O8 Sc4 Sn1 (C2/m)
functional: r²SCAN
remark: doubtful
electron effective mass m*: 1.40 mₑ

Mg1 Se6 Zn5 (P3m1)
functional: r²SCAN
electron effective mass m*: 0.14 mₑ

Ba2 Cd1 O3 (Immm)
functional: mBJ
electron effective mass m*: 0.47 mₑ

Na2InAsI6 (R3)
functional: r²SCAN
remark: doubtful
electron effective mass m*: 0.47 mₑ

Ag1 Nb3 O8 (C2/c)
functional: PBEsol
electron effective mass m*: 1.57 mₑ

Al1 B1 Ga3 N5 (R3m)
functional: PBEsol
electron effective mass m*: 0.26 mₑ

Ga1 Na1 S2 (I-42d)
functional: PBEsol
electron effective mass m*: 0.27 mₑ

ZnGePAs (Cc)
functional: HSEsol+SOC
remark: doubtful
electron effective mass m*: 0.21 mₑ

Bi1 Mg1 Rb1 (P4/nmm)
functional: TPSS
electron effective mass m*: 0.07 mₑ

Ba1 La1 Na1 S3 (Cmcm)
functional: EV93
electron effective mass m*: 0.76 mₑ

YGaI4 (C2/m)
functional: rVV10
remark: doubtful
electron effective mass m*: 0.82 mₑ

TiSi4C5 (I-4)
functional: PBEsol
electron effective mass m*: 0.93 mₑ